gaseous CHI2, name: diiodomethyl radical by B2GP-PLYP-D3(BJ)//ωB97X-D3(BJ) => adiabatic ionisation potential (AIP) 7.68 eV
C_ad on CoSi2(111) (Si termination), 2.0 C atoms per nm², energetically preferred site by r²SCAN+rVV10 on rescaled rev-vdW-DF2 geometries (remark: the same calculation in rev-vdW-DF2 missed its lab check on pure metals; the thin clean slab is slightly more stable with its upper planes slid) => adsorption energy of carbon with respect to gaseous CH4 less 2 H2 (negative values are exothermic) 3.47 eV
gas-phase oxidative addition Ir(MeCp) + SiH2Cl2 → IrH(SiHCl2)(MeCp) by ωB97X-D3(BJ) => Hirshfeld charge at the Ir center of the product -0.01 e
clean (-111) surface of monoclinic HfO2, ordered monolayer of the amine C8H19N (R-NH2 → RNH2*, R = octyl), 4.58 × 10¹⁴ molecules/cm², 2 per cell by rev-vdW-DF2 (remark: this kind of calculation missed its lab check; such tilts were far too large) => average tilt of the tails away from the perpendicular to the surface 36.5 deg
an O vacancy in amorphous In-Ga-Zn oxide (In:Ga:Zn = 1:4:1), mean over sites, Fermi level at the conduction band minimum, against ½O2 by HSE06 hybrid DFT (remark: a learned potential made the glass; not checked against measurements) => ΔE_f (charge +2) 4.08 eV
the aqueous half-reaction [RuF(OH)4(H2O)]⁻ + e⁻ ⇌ [RuF(OH)4(H2O)]²⁻ by ωB97M-V/SMD//B3LYP-D4 with 12 explicit outer waters (remark: the method's mean absolute error on like measurements is 0.19 V; a structure keeps a stray imaginary mode) => standard potential E° vs. SHE 0.15 V
Mo(C6H6)(CO)3 adsorbed on Mo(110) with an O precoverage of 11.4 nm⁻², cell cross-section 1.75 nm^2 by optB88-vdW//rev-vdW-DF2 (remark: the same calculation in rev-vdW-DF2 missed its lab check on clean surfaces; the layer rearranges into a higher form than its reference, and a lower one may exist; the layer has a lower arrangement that the search missed) => chemisorption or physisorption energy (negative if bound) -1.74 eV
gas-phase protolytic ligand exchange between TiF4 and CH3CH(CH3)OH forming Ti(CH3CH(CH3)O)F3 and HF by r²SCAN-D4//ωB97X-D3(BJ) (remark: the same calculation in ωB97M-V missed its lab check on transition metals' reaction enthalpies) => enthalpy of reaction at 298 K 18.7 kJ mol⁻¹
SnO2 (tin dioxide) (P42/mnm), slip by [100] on (001), interlayer distance across the slip plane: 1.60 Å by LDA on r²SCAN geometries (remark: not checked against measurements) => γ_usf with in-plane atomic positions held fixed and relaxation along the plane normal 4546 mJ/m²
zinc-blende GeSi, calcium at the germanium position, chemically ordered cell, 1E20 defects/cc, each of charge -2, Ca relaxes away from the substitutional site, carrier scattering of phonons omitted by HSE06 (partly with r²SCAN force constants) + T-matrix and Boltzmann transport (remark: the same calculation in r2SCAN missed its lab check on dopants that give free carriers; from a small supercell, whose images affect the defect strongly; the real, disordered material conducts heat much less well) => mean phonon-defect scattering rate at 0.5 THz (mass perturbation only) 0.0019 ns⁻¹, mean phonon-defect scattering rate at 1 THz (mass perturbation only) 0.031 ns⁻¹, mean phonon-defect scattering rate at 1.5 THz (mass perturbation only) 0.17 ns⁻¹, mean phonon-defect scattering rate at 2 THz (mass perturbation only) 0.63 ns⁻¹, mean phonon-defect scattering rate at 3 THz (mass perturbation only) 6.9 ns⁻¹, mean phonon-defect scattering rate at 4 THz (mass perturbation only) 25 ns⁻¹
Si dangling bond with two Ge back bonds and one O back bond near the interface between a HfO2/SiO2 stack and Si0.75Ge0.25(001) strained to the Si lattice constant, 0.4 Å into the Si0.75Ge0.25 from interface 4, the lower (001) face of Si0.75Ge0.25 against SiO2, total charge 0, reaction: Si-F + H2O → Si-OH + HF by HSE06 hybrid DFT (remark: one path at one site in one model; the molecule starts bonded to another atom; not checked against measurements) => IS energy vs. isolated neutral passivated site + H2O(g) -1.31 eV
methylated amorphous SiO2 with 2.8 × 10¹⁴ Si-CH3/cm² and 1.4 × 10¹⁴ OH/cm² (SiOCH model), bis(cyclopentadienyl)cobalt adsorbed on a full inhibitor layer of bis(dimethylamino)dimethylsilane (bound by SiMe2(NMe2)2 + H* → SiC4H12N* + C2H7N; 0.7 per nm²), simulation cell cross-section 1.45 nm² by transition-state theory on rev-vdW-DF2//r²SCAN+rVV10 (remark: not checked against measurements; one patch of a glass that a learned potential made; the slab may have a lower form; with estimated vibrations) => Arrhenius activation energy for molecular desorption (250 °C) 0.46 eV, lg(k_des/s⁻¹), molecular desorption, T = 150 °C 10.7, lg(k_des/s⁻¹), molecular desorption, T = 250 °C 11.8, lg(k_des/s⁻¹), molecular desorption, T = 350 °C 12.5
loss of CF3 from (CF3)2CHOH to give CF3CHOH in the gas phase, parent molecule: hexafluoroisopropanol by PBE0-D3(BJ)//ωB97X-D3(BJ) (remark: not checked against measurements) => BDE at 0 K 3.56 eV
Ga2O3 with an amorphous structure, O atom (neighbours Ga at 1.88 Å (which has 4 O), Ga at 1.88 Å (4 O), Ga at 1.96 Å (5 O)), defect-free, melt-quenched sample 2, broadened by 1 eV, energy scale aligned to the experimental peak of ZnO by r²SCAN with a full core hole (remark: such values missed their lab check; a learned potential made the glass) => O K-edge XANES onset energy at σ = 0.25 Mb 533.08 eV, spectral centroid E_c of the oxygen K-edge absorption in the range 528 to 548 eV 538.77 eV, O K-edge XANES peak energy (peak 1 of 2) 534.6 eV, O K-edge photoabsorption peak location (no. 2 of 2) 538.5 eV
α-alumina (R-3c), scandium at the aluminum position, charge state 0, defect concentration 1×10²⁰ cm⁻³, T = 300 K, within the RTA by r²SCAN + T-matrix and Boltzmann transport (remark: this method missed its lab check) => frequency up to which the spectral thermal conductivity integrates to 50% of κ_lat 4.5 THz, phonon mean free path at 50% cumulative thermal conductivity 58 nm
amorphous In-Ga-Zn oxide (In:Ga:Zn = 1:3:2), Ga atom (bonded to 4 O at 1.84 to 1.86 Å), defect-free, quenched sample 4 by r2SCAN meta-GGA (remark: such values missed their lab check; a learned potential made the glass) => quadrupole interaction constant C_Q of the ⁷¹Ga nucleus 7.1 MHz, asymmetry η_Q of the quadrupole coupling tensor 0.87
gaseous RuF2(OH), name: difluoro(hydroxo)ruthenium by binary-encounter-Bethe (BEB) theory on Hartree-Fock orbitals with an ωB97M-V threshold (remark: not checked against measurements; Hartree-Fock's electronic state may differ from DFT's) => Maxwellian electron-impact ionization rate coefficient at T_e = 2 eV 7.2e-17 m³/s, Maxwellian electron-impact ionization rate coefficient at T_e = 3 eV 7.2e-16 m³/s, Maxwellian electron-impact ionization rate coefficient at T_e = 5 eV 5.9e-15 m³/s, Maxwellian electron-impact ionization rate coefficient at T_e = 10 eV 3.9e-14 m³/s
a free-standing (111) film of 10 cation layers cut from polar orthorhombic (Pca21) ZrO2, polar axis c, with 1 × (OH⁻ added on the positive face and H⁺ added on the negative face) per 46 Å² cell by r²SCAN+rVV10 (remark: not checked against measurements) => CN_eff (cation layer 1 from the polarization's positive face) 6.0, CN_eff (cation layer 2 from the polarization's positive face) 6.7, CN_eff (cation layer 3 from the polarization's positive face) 6.8, CN_eff (cation layer 4 from the polarization's positive face) 6.8, CN_eff (cation layer 5 from the polarization's positive face) 6.8, CN_eff (cation layer 6 from the polarization's positive face) 6.8
Ge (germanium), gold substitutional, net magnetization 1 μB (q = 0), 0 μB (q = -1) by DD-r²SCAN (remark: the spin is unsure; from an extrapolated curve; such barriers missed their lab check, and real ones can be far lower) => classical electron capture barrier at charge 0 from the configuration coordinate diagram 0.37 eV, classical thermal barrier for hole capture from the 1D configuration-coordinate model, starting charge state -1 0.45 eV
wurtzite Al0.67Sc0.33N with Hf on 18.8% of the cation sites and compensating vacancies on 6.25% of the cation sites, stress-free, one quasi-random Al20Sc16Hf9N48 cell by r²SCAN+rVV10 => effective coordination number of aluminum 3.9, average bond distance of Al to its bonded neighbors 1.931 Å, effective coordination number of scandium 4.5, average bond distance of Sc to its bonded neighbors 2.124 Å, effective coordination number of hafnium 4.6, average bond distance of Hf to its bonded neighbors 2.089 Å
GaP (gallium phosphide) (F-43m), perfect 60° dislocation, Burgers vector 1/2⟨110⟩, line along ⟨110⟩, glide plane (111), core structure: glide set, with a 5/7 ring and a single period, dipole array with cores 19 Å apart by r2SCAN meta-GGA (remark: not checked against measurements) => mean core energy of the Ga and P cores for a core radius of one Burgers vector 0.360 eV/Å, E/L (core + elastic), Ga/P core average 1.095 eV/Å, prelogarithmic energy factor 0.518 eV/Å, average excess volume per unit length of the Ga-core and P-core dislocations 1.2 Å³/Å
In2O3 with an amorphous structure, In atom (bonded to 5 O and 1 H; to 6 O without the defect; 2.18 Å from the defect) at an O vacancy holding one H (charge +1; as H on metal; the missing O was bonded to 3 In; nearest metals In at 2.0 Å, In at 2.2 Å, In at 2.5 Å, In at 3.2 Å and In at 3.7 Å) by r2SCAN meta-GGA (remark: not checked against measurements; a learned potential made the glass; without the cell's charged background, about 0.2 eV higher per unit of positive charge; with the core hole its sign may differ) => In 1s binding energy shift without final-state effects, relative to the In average in the defect-free film -0.04 eV, initial-state contribution to the In 1s binding energy shift, referenced to the same atom with no defect present 0.31 eV
amorphous InGaZnO4, Zn atom (bonded to 5 O; to 4 O without the defect; 3.90 Å from the defect) at interstitial H (charge -1; as a hydroxyl; nearest metals Zn at 2.4 Å, Zn at 2.6 Å, In at 2.8 Å, In at 2.8 Å and In at 2.9 Å) by HSE06 on r²SCAN geometries (remark: such values missed their lab check; a learned potential made the glass; it may ionize in a larger cell; metals trap two of the electrons, and in HSE06 such forms are almost never as stable as charge +1) => C_Q(⁶⁷Zn) -21.4 MHz
bare AlN (10-10) substrate, N atom (bonded to 2 C, and to Al of the surface) of intact adsorbed pyridine, surface concentration Γ = 1.08 nm⁻² by r²SCAN ΔSCF on r²SCAN+rVV10 geometries (remark: not checked against measurements; less sure, as electrons probably drifted into a level that the hole pulls down) => core-level N 1s binding-energy shift (relative to N bonded to 2 C in gaseous pyridine) 0.85 eV, final-state (screening) part of the N 1s shift (relative to N bonded to 2 C in gaseous pyridine) -1.64 eV